Simulation summary

| Compound | Symmetry | System | Functional | Result |
|---|---|---|---|---|
| rhombohedral Ti₇C₃N₄ | #166 | Zr(Ti) center (site 2 of 4), 4.76% Zr-doped | r2SCAN+D3(BJ) | density of states within about 0.4 eV of the Fermi level 0.316 states/eV per atom |
| hexagonal VCoSi | #186 | W(V) center, 1 out of 12 | DFT (r2SCAN) | density of states within about 0.4 eV of the Fermi level 0.492 states/eV per atom |
| rhombohedral Ba₂Mg₃Ag | #166 | - | hybrid DFT (HSE06) | density of states within about 0.4 eV of the Fermi level 0.749 states/eV per atom |
| hexagonal YPtPdIn | #186 | neutral V(Pt) center, supercell size: 32 atoms | DFT (r2SCAN) | density of states within about 0.4 eV of the Fermi level 0.511 states/eV per atom |
| tetragonal Sc₂FeS₄ | #141 | Al(Fe) center, 1 out of 4 | DFT (PBEsol) | density of states within about 0.4 eV of the Fermi level 0.434 states/eV per atom; spin polarisation near the Fermi level -89.76 %; net spin moment of the cell 11.12 μB; largest spin moment on one atom 3.078 μB |
| WReSe₃S | - | freestanding sheet | optB88-vdW | density of states within about 0.4 eV of the Fermi level 0.406 states/eV per atom |
| orthorhombic CaPd₂Sn | #59 | - | mBEEF | density of states within about 0.4 eV of the Fermi level 0.396 states/eV per atom |
| Sc5SbTe4 | I4/m | Se substituting for Te, 1 in 12 | BEEF-vdW | density of states within about 0.4 eV of the Fermi level 0.731 states/eV per atom |